LDA gives the (10-10) surface plane of SrLaNi8B2 (P6/mmm) (no spin) a surface energy of 2.02 J/m2.

r²SCAN predicts that the (130) surface plane of LiMg2Ag2 (Cmcm) has a surface energy of 0.90 J/m2.

r²SCAN gives the (211) surface of Ca2Pd6Sb (Fm-3m) a surface energy of 1.14 J/m2.

r²SCAN+rVV10 predicts that the (02-21) surface of SrCdSbH (P3m1) has a surface energy of 0.70 J/m2.